r2SCAN+rVV10 predicts that the band of the Si-N stretch of NH2 bonded to Hf and Si (mixed with the motion of the slab's own bonds; one mode per cell) at the reacting site after the step N-H* + Hf(NEtMe)4 → N-Hf(NEtMe)3* + HNEtMe on (101) facet of SiO2 (α-cristobalite) terminated by NH2 at an areal density of 4.9 nm⁻² (cell area 1.6 nm²) (remark: one of several forms of this termination; the product may have lower forms; less sure, as it couples to atoms that were held) has a band composition (share of the assigned motion) of 64 %.